First-principles data

Ge3C [Imm2] by r2SCAN → average distance between C and its 4 nearest neighbours 2.048 Å